compound  system  theory  remark  C_Q (e²qQ/h) of ¹¹⁵In [MHz]
a-InGaZnO4 model prepared by cooling at 3 K/ps  In atom (bonded to 6 O; 3.79 Å from the defect) at an O vacancy (charge 0; the missing O was bonded to 2 Ga and 1 Zn; nearest metals Zn at 1.4 Å, Ga at 1.6 Å, Ga at 2.6 Å, Ga at 3.2 Å and Zn at 3.5 Å)  LAK on r2SCAN geometries  such values missed their lab check, which had only other elements; a learned potential made the glass  167